DFT (PBEsol) gives perovskite-phase SrHfO$_{3}$ with 1 zinc and 2 niobium co-substituted for hafnium in every 8 formula units (lowest-energy configuration found, zero stress, SG P$\bar{1}$, pseudocubic a ≤ b ≤ c, single-domain, 0 K, strain held fixed) (remark: the same calculation in r2SCAN+rVV10 missed its lab check) an avg. static dielectric constant κ of 40.9, a static relative permittivity along the a axis of 41.1, a total (electronic + ionic) dielectric constant along b of 41.9 and a static permittivity parallel to the c axis of 39.6. DFT-LDA predicts that perovskite-type BaTiO$_{3}$ in which lanthanum replaces 1 of the barium atoms and scandium replaces 1 of the titanium atoms in 8 formula units (one quasi-random atomic arrangement, lattice vectors frozen at their stress-free values, symmetry R3m, pseudo-cubic axes a, b, c from shortest to longest, one domain at 0 K) (remark: the same calculation in r2SCAN+rVV10 missed its lab check; the cell is polar, so this may be a frozen ferroelectric's response) has an avg. static dielectric constant κ of 76.2, a static relative permittivity along the a axis of 76.2, a total (electronic + ionic) dielectric constant along b of 76.2 and a static permittivity parallel to the c axis of 76.2. HSE06 hybrid DFT predicts that Si/Ce co-doped tetragonal ZrO$_{2}$ (P42/nmc) with 3.12% Si and 3.12% Ce on the cation sites (zero external stress, random alloy modelled by one Zr$_{30}$SiCeO$_{64}$ SQS) (remark: the same calculation in r2SCAN+rVV10 missed its lab check) has an average clamped static dielectric constant of 45.5, a smallest principal value of ε$_{r}$^S (static) of 20.6, an intermediate principal component of the static permittivity tensor (clamped) of 56.3 and a highest principal static relative permittivity at constant strain of 59.5. HSE06 hybrid DFT gives P21/c Hf$_{0.5}$Zr$_{0.5}$O$_{2}$ with 6.25% of the cations replaced by Sr and 6.25% by W (zero external stress, random alloy modelled by one Hf$_{14}$Zr$_{14}$Sr$_{2}$W$_{2}$O$_{64}$ SQS) an average clamped static dielectric constant of 21.1, a smallest principal value of ε$_{r}$^S (static) of 16.9, an intermediate principal component of the static permittivity tensor (clamped) of 21.6 and a highest principal static relative permittivity at constant strain of 24.7. DFT-LDA predicts that perovskite-phase BaZrO$_{3}$ with 1 yttrium and 1 tantalum co-substituted for zirconium in every 8 formula units (lowest-energy configuration found, zero stress, SG P4/m, pseudocubic a ≤ b ≤ c, single-domain, 0 K, strain held fixed) (remark: the same calculation in r2SCAN+rVV10 missed its lab check) has an avg. static dielectric constant κ of 55.4, a static relative permittivity along the a axis of 60.9, a total (electronic + ionic) dielectric constant along b of 60.9 and a static permittivity parallel to the c axis of 44.4. r2SCAN+rVV10 predicts that polar orthorhombic (Pca21) Hf0.75Zr0.25O2 with Ge on 6.25% of the cation sites (stress-free, one quasi-random Hf23Zr7Ge2O64 cell) has an average clamped static dielectric constant of 23.4, an ε$_{11}$^S (static, a = long axis) of 19.0, a strain-clamped static dielectric constant ε$_{bb}$ of 25.9 and a static relative permittivity ε$_{r}$ along the polar c-axis at constant strain of 25.3. HSE06 hybrid DFT predicts that P42/nmc-phase Hf$_{0.5}$Zr$_{0.5}$O$_{2}$ whose cation sites are 6.25% Tb and whose O sites are 1.56% vacant, the vacancies compensating the dopant (zero external stress, random alloy modelled by one Hf$_{15}$Zr$_{15}$Tb$_{2}$O$_{63}$ SQS) (remark: the same calculation in r2SCAN+rVV10 missed its lab check; functionals disagree widely) has an average clamped static dielectric constant of 52.0, a smallest principal value of ε$_{r}$^S (static) of 21.1, an intermediate principal component of the static permittivity tensor (clamped) of 61.3 and a highest principal static relative permittivity at constant strain of 73.5. r2SCAN+rVV10 predicts that tetragonal P42/nmc Hf$_{0.5}$Zr$_{0.5}$O$_{2}$ co-doped with La on 12.5% of cation sites and F on 6.25% of anion sites (zero external stress, random alloy modelled by one Hf$_{14}$Zr$_{14}$La$_{4}$O$_{60}$F$_{4}$ SQS) (remark: this method missed its lab check; the tetragonal cell is distorted, and is tetragonal only on average) has an average clamped static dielectric constant of 30.2, a smallest principal value of ε$_{r}$^S (static) of 24.9, an intermediate principal component of the static permittivity tensor (clamped) of 31.4 and a highest principal static relative permittivity at constant strain of 34.1. DFT (PBEsol) gives RP-phase Sr$_{4}$Ti$_{3}$O$_{10}$ co-doped with 1 La at the Sr site and 1 Sc at the Ti site per 2 f.u. (lowest-energy ordering found, zero-stress cell, space group P1, in-plane axes of the ideal RP cell labeled a ≤ b, single domain at 0 K under fixed strain) (remark: the same calculation in r2SCAN+rVV10 missed its lab check; the Ruddlesden-Popper cell can't hold tilts that may lower it; the cell is polar, so this may be a frozen ferroelectric's response) an avg. static dielectric constant κ of 84.5, a static relative permittivity along the a axis of 124, a total (electronic + ionic) dielectric constant along b of 98.0 and a static permittivity parallel to the c axis of 32.1. DFT (PBEsol) predicts that perovskite-type PbTiO$_{3}$ ((111) film, ε$_{∥}$ = 0% (biaxial), Cm, pc axes a ≤ b ≤ c, single domain at 0 K, clamped) (remark: the same calculation in r2SCAN+rVV10 missed its lab check; the cell is polar, so this may be a frozen ferroelectric's response) has an avg. static dielectric constant κ of 282, a static out-of-plane permittivity of 222, a static relative permittivity along the a axis of 408, a total (electronic + ionic) dielectric constant along b of 408 and a static permittivity parallel to the c axis of 32.3. r2SCAN+rVV10 with PBEsol's Born charges and ε∞ gives Sc/Sb co-substituted anatase TiO$_{2}$ with 1 Sc and 1 Sb on the Ti sublattice per 16 f.u. (most stable ordering found, relaxed to zero stress, space group Pm, a ≤ b in the parent anatase cell, single domain at 0 K, clamped lattice) (remark: this method missed its lab check) an avg. static dielectric constant κ of 48.4, a static relative permittivity along the a axis of 66.6, a total (electronic + ionic) dielectric constant along b of 54.1 and a static permittivity parallel to the c axis of 24.4.